Formula & Symmetry & System & Functional & Local magnetic moment of the V defect atom, positive when parallel to the cell's total moment [μ_B] \\
\hline
cubic nickel monoaluminide & #221 & vanadium atom occupying a Ni lattice site & RPBE & 1.76 \\